| compound | space group | system | theory | remark | result |
|---|---|---|---|---|---|
| gaseous RuI4 | - | name: ruthenium tetraiodide | binary-encounter-Bethe (BEB) theory on G0W0 levels//ωB97X-D3(BJ) | not checked against measurements | maximum total electron-impact ionization cross section 28.3 Å²; electron energy at the ionization cross section maximum 56 eV |
| bare (001) surface of the monoclinic polymorph of ZrO2 | - | ordered monolayer of the thiol C8H18S (R-SH → RS* + H*, R = octyl, H* on a surface anion), 2.48 molecules/nm², 2 per cell | rev-vdW-DF2 | not checked against measurements; the surface may rebuild to a lower form; includes a rearrangement of the surface | ΔE_rxn per molecule (vs uncoated surface + gas, negative if favourable) -1.99 eV; ΔE_rxn per unit area (vs uncoated surface + gas, negative if exothermic) -4.9 eV/nm² |
| gaseous PdO(OH) | - | name: hydroxooxopalladium | binary-encounter-Bethe (BEB) theory on G0W0 levels//ωB97X-D3(BJ) | not checked against measurements | total ionization cross section at an incident electron energy of 12 eV 0.243 Å²; total ionization cross section at an incident electron energy of 15 eV 1.24 Å²; total ionization cross section at an incident electron energy of 20 eV 3.20 Å²; total ionization cross section at an incident electron energy of 30 eV 5.92 Å²; total ionization cross section at an incident electron energy of 50 eV 8.41 Å²; total ionization cross section at an incident electron energy of 70 eV 9.21 Å² |
| a-InGaZnO (In:Ga:Zn = 2:1:3) | - | O atom (neighbours Zn at 1.94 Å (which has 4 O), Ga at 2.01 Å (5 O), Zn at 2.12 Å (4 O), In at 2.33 Å (6 O); 3.14 Å from the defect) at an O vacancy (charge +2; the missing O was bonded to 2 Ga and 2 Zn; nearest metals Ga at 1.9 Å, Zn at 2.4 Å, Ga at 2.4 Å, Zn at 2.5 Å and Zn at 3.6 Å) | r2SCAN with a full core hole | such values missed their lab check; a learned potential made the glass; includes a lasting rearrangement of the glass | defect-induced shift of the same atom's O K-edge onset 0.09 eV; O K-edge XANES centroid shift (same atom, with defect minus without) -0.22 eV |
| Sn on Ga's site with added F near the interface of amorphous HfO2 on amorphous InGaZnO4 | - | 2.9 Å into the amorphous InGaZnO4 from interface 1 | HSE | one site in one model; its depth differs with its charge; not checked against measurements | energy gain on capture of a free F atom (positive if bound), Fermi level at the a-InGaZnO4 valence band maximum 1.33 eV; Eb(F) at EF = midgap of a-InGaZnO4 (vs. free F atom, Eb > 0 means bound) 2.64 eV; energy released on binding a free F atom, with the Fermi level at the conduction-band minimum of amorphous InGaZnO4 3.95 eV |
| bare Mo(110) | - | ordered monolayer of the phosphonic acid C6H2F5O3P (R-PO(OH)2 → RPO3H* + ½ H2, R = pentafluorophenyl), 4.09 molecules per nm², 2 per cell | optB88-vdW on rev-vdW-DF2 geometries | not checked against measurements; noisy by about 0.05 eV | WF of the uncoated surface 4.85 eV |
| SiH2(NHtBu)2 adsorbed on bare β-Si3N4(0001) | - | coverage 0.67 per nm², reacted: split into SiC8H19N2 (on N and Si), H (on Si) and 2 × H (on N), 1 Si-H and 2 N-H bonds opened | r2SCAN+rVV10 | not checked against measurements; the surface is metastable, as it has a lower form; other products may be lower | reactive adsorption energy E_ads vs. gas-phase adsorbate (more negative = stronger binding) -6.91 eV |
| AlTiN2 | I4_1/amd, no. 141 | Cd diffusing by the vacancy mechanism, ordered alloy, substitutional on the N site, paired with a N vacancy | r²SCAN | - | μ(Cd) at the transition state 0 μB; transition-state relaxation volume 22.9 Å³; minimum Cd-Ti distance at the transition state 2.37 angstrom; minimum Cd-Al distance at the transition state 2.37 angstrom; minimum Cd-N distance at the transition state 2.54 angstrom |
| amorphous In-Zn-O with In:Zn = 1:5 | - | O atom (of a hydroxyl; neighbours Zn at 1.93 Å (which has 4 O), Zn at 1.93 Å (4 O); H at 1.022 Å; 1.02 Å from the defect) at interstitial H (charge -1; as a hydroxyl; nearest metals Zn at 2.4 Å, Zn at 2.6 Å, Zn at 2.7 Å, Zn at 2.9 Å and Zn at 3.0 Å) | r²SCAN | such values missed their lab check; a learned potential made the glass; it may ionize in a larger cell; metals trap two of the electrons, and in HSE06 such forms are almost never as stable as charge +1 | ¹⁷O quadrupole coupling constant (C_Q) -4.30 MHz; electric-field-gradient (EFG) asymmetry η 0.88 |
| Pca21-phase ZrO2 with magnesium on 3.12% of its cation sites, 1.56% of its O sites vacant to compensate and a further 3.12% vacant without compensation | - | zero stress, single Zr31MgO61 SQS, single domain, axis 1 ∥ long axis, axis 3 ∥ P (fluorite reference) | r2SCAN+rVV10 | functionals disagree widely | electronic (clamped-ion) part of the piezoelectric coefficient e33 0.61 C/m²; internal-strain part of the piezoelectric stress constant e33 -2.15 C/m² |
| amorphous Ga-Zn-O with Ga:Zn = 5:1 | - | Ga atom (with a share of the trapped electrons; neighbours O at 1.90, 1.90 and 1.95 Å; nearest metal Ga at 2.56 Å; 1.46 Å from the defect) at an O vacancy with one H 2.9 Å away (charge -1; as H on metal; the missing O was bonded to 3 Ga; the metals nearest to the vacant site are Ga at 1.5 Å, Ga at 1.6 Å, Ga at 2.1 Å, Ga at 3.1 Å and Ga at 3.5 Å) | HSE06 on r2SCAN geometries | such values missed their lab check; a learned potential made the glass; metals trap two of the electrons | ⁷¹Ga QCC (C_Q) -15.1 MHz; electric-field-gradient (EFG) asymmetry η 0.73 |
| aminated monoclinic HfO2(001), with 3.8 bridging NH2 and 3.8 bridging OH per nm², then modified (added HCl: 5.7 per nm²) | - | recoil ejection of Cl from the surface, kick along the outward normal to the Cl atom, which has no covalent bonds to the surface and lies 0.08 Å below the highest atom, 1.06 nm² cell at 0 K, one trajectory after a recoil of 1.248 eV, the departing fragment being the kicked atoms with any ligands that hung on them, less any that have broken away | r2SCAN molecular dynamics | may be off, as the trajectory didn't conserve energy well | normal kinetic energy of the departing fragment at 20.8 fs 1.09 eV; normal kinetic energy of the departing fragment at 41.8 fs 0.79 eV; normal kinetic energy of the departing fragment at 70.3 fs 0.43 eV; normal kinetic energy of the departing fragment at 104.8 fs 0.49 eV; normal kinetic energy of the departing fragment at 136.3 fs 0.31 eV; normal kinetic energy of the departing fragment at 179.8 fs 0.28 eV |